DFT results

| compound | symmetry | system | theory | result | experiment |
|---|---|---|---|---|---|
| K$_{4}$BaI$_{6}$ | Cmcm | - | r²SCAN+rVV10 | mass density 3.65 g/cm^3; E$_{hull}$ (compound itself excluded from the hull) 24 meV/atom; energy of cohesion 3.11 eV atom⁻¹ | - |
| AuCdSb | F-43m | - | DFT-r2SCAN | mass density 9.94 g/cm^3; E$_{hull}$ (compound itself excluded from the hull) 8 meV/atom; energy of cohesion 2.48 eV atom⁻¹; density of states at the Fermi energy 0.24 per eV per atom | - |
| CaAl$_{5}$ | Cmcm | - | DFT-r2SCAN | mass density 2.40 g/cm^3; E$_{hull}$ (compound itself excluded from the hull) 38 meV/atom; energy of cohesion 3.48 eV atom⁻¹; density of states at the Fermi energy 0.38 per eV per atom | - |
| Ag$_{2}$HfBr$_{6}$ | R-3 | - | r²SCAN+D4 | mass density 5.57 g/cm^3; E$_{hull}$ (compound itself excluded from the hull) 3 meV/atom | - |
| NiCuSb2 | Pmma | - | DFT-r2SCAN | mass density 8.32 g/cm^3; E$_{hull}$ (compound itself excluded from the hull) 41 meV/atom; energy of cohesion 3.51 eV atom⁻¹; density of states at the Fermi energy 0.49 per eV per atom | - |
| Zr3N4 | Pnma | - | DFT-r2SCAN | mass density 6.30 g/cm^3; E$_{hull}$ (compound itself excluded from the hull) -28 meV/atom; energy of cohesion 6.98 eV atom⁻¹ | Zr3N4 (cubic (c-Zr3N4), I-43d): density = 7.15 g/cm³ |
| Cu2MgSiSe4 | I-42m | - | r²SCAN+rVV10 | mass density 4.75 g/cm^3; E$_{hull}$ (compound itself excluded from the hull) 22 meV/atom; energy of cohesion 3.84 eV atom⁻¹ | Cu2MgSiSe4 (orthorhombic, Pmn21): density = 4.676 g/cm³ (single crystal, calculated from X-ray cell) |
| Y$_{2}$W$_{3}$Ge$_{4}$ | Pnma | - | DFT-r2SCAN | mass density 10.67 g/cm^3; E$_{hull}$ (compound itself excluded from the hull) 87 meV/atom; energy of cohesion 5.67 eV atom⁻¹; density of states at the Fermi energy 0.31 per eV per atom | - |
| Tb$_{4}$PdZn$_{3}$ | P4/mmm | - | DFT-r2SCAN | mass density 8.77 g/cm^3; E$_{hull}$ (compound itself excluded from the hull) 1 meV/atom; density of states at the Fermi energy 0.75 per eV per atom | - |
| FeCoP | Pnma | - | revTPSS | mass density 7.74 g/cm^3; density of states at the Fermi energy 0.21 per eV per atom | - |
| Sr$_{2}$SF$_{2}$ | P-3m1 | - | DFT-r2SCAN | mass density 3.94 g/cm^3; E$_{hull}$ (compound itself excluded from the hull) 27 meV/atom; energy of cohesion 5.16 eV atom⁻¹ | - |
| rutile TiO$_{2}$ | - | no spin | r²SCAN+rVV10 | mass density 4.28 g/cm^3; energy of cohesion 6.90 eV atom⁻¹ | TiO2 (rutile, P42/mnm): density = 4.23 g/cm³, cohesive energy = 458 kcal/mol |
| NaPrTe$_{2}$ | Fd-3m | - | r²SCAN+rVV10 | mass density 5.22 g/cm^3; E$_{hull}$ (compound itself excluded from the hull) -67 meV/atom | - |
| Ca$_{2}$NdTaO$_{6}$ | Pc | - | DFT-r2SCAN | mass density 6.21 g/cm^3; E$_{hull}$ (compound itself excluded from the hull) -9 meV/atom | - |
| Sr$_{2}$Au$_{3}$Si | Pmm2 | - | DFT-r2SCAN | mass density 8.87 g/cm^3; E$_{hull}$ (compound itself excluded from the hull) 31 meV/atom; energy of cohesion 3.82 eV atom⁻¹; density of states at the Fermi energy 0.37 per eV per atom | - |
| HfZr$_{3}$O | R3 | - | DFT-r2SCAN | mass density 8.23 g/cm^3; E$_{hull}$ (compound itself excluded from the hull) 2 meV/atom; energy of cohesion 6.47 eV atom⁻¹; density of states at the Fermi energy 0.30 per eV per atom | - |